1. wurtzite AlN with 8.33% Mg and 8.33% Hf on the cation sublattice, zero stress, one Al$_{40}$Mg$_4$Hf$_4$N$_{48}$ special quasirandom structure (SQS): HSE06 static dielectric constant perpendicular to c at fixed strain 8.27, low-frequency dielectric constant for E ∥ c, clamped cell 10.79
2. wurtzite GaN with Zn on 8.33% of the cation sites and Zr on 8.33% of the cation sites, (0001) film at -2% biaxial strain, one quasi-random Ga40Zn4Zr4N48 cell: PBEsol (remark: not checked against measurements) static dielectric constant perpendicular to c at fixed strain 10.60, low-frequency dielectric constant for E ∥ c, clamped cell 12.83